DFT results

Q: What does strained cells' levels (r2SCAN, without spin-orbit coupling) give for BeO (Pbca) (temperature: 300, bands: hse06, carriers: holes, doping: 19)?
A: The deformation potential constant for holes is 2.7 eV.

Q: What does strained cells' levels (r2SCAN, without spin-orbit coupling) give for Sr2BeN2 (I4/mmm) (temperature: 300, bands: hse06, carriers: holes, doping: 19)?
A: The deformation potential constant for holes is 2.5 eV.